{"formula": "Al5Mo", "sg": "R-3c", "case": "neutral Mo antisite on the Al site (MoAl) (next to 10 Al and 2 Mo), 48-atom cell, Al-rich", "xc": "PET-OMAD-S (machine-learned potential)", "formation energy E_f [eV]": 2.03}
{"formula": "SnPb4Te5", "sg": "C2/m", "case": "neutral Pb vacancy defect (VPb) (site 2 of 2), 30-atom cell, from the pure elements", "xc": "rSCAN", "remark": "doubtful: it includes the strain energy of another functional's geometry", "formation energy E_f [eV]": 1.24}
{"formula": "Al2Ca3Ge2", "sg": "Immm", "case": "neutral Ca vacancy defect (VCa) (7-fold site), 35-atom cell, from the pure elements", "xc": "GGA-PBE", "formation energy E_f [eV]": 2.16}
{"formula": "lithium chloride (LiCl)", "sg": "Immm", "case": "neutral Li vacancy defect (VLi), under -2% of biaxial strain in the (110) plane, 32-atom cell, Li-rich", "xc": "MACE-MPA-0+D3(BJ) (machine-learned potential)", "formation energy E_f [eV]": 4.51}
{"formula": "MgSiO3", "sg": "C2/m", "case": "neutral F interstitial, 30-atom cell, from the pure elements", "xc": "GGA-PBEsol", "formation energy E_f [eV]": 1.26}
{"formula": "Ge2SiN4", "sg": "Cc", "case": "neutral N interstitial, 28-atom cell, from the pure elements", "xc": "PET-OMat-S (machine-learned potential)", "formation energy E_f [eV]": 3.69}
{"formula": "Si3CGe2", "sg": "P3m1", "case": "neutral C antisite on the Ge site (CGe) (site 2 of 2), 24-atom cell, from the pure elements", "xc": "PBE+D2", "remark": "doubtful: it includes the strain energy of another functional's geometry", "formation energy E_f [eV]": 0.57}
{"formula": "ordered Ta0.25Nb0.75N", "sg": "P-6m2", "case": "neutral N vacancy defect (VN) (next to 4 Nb and 2 Ta), 24-atom cell, from the pure elements", "xc": "GGA-PBE", "remark": "doubtful: it includes the strain energy of another functional's geometry", "formation energy E_f [eV]": 4.36}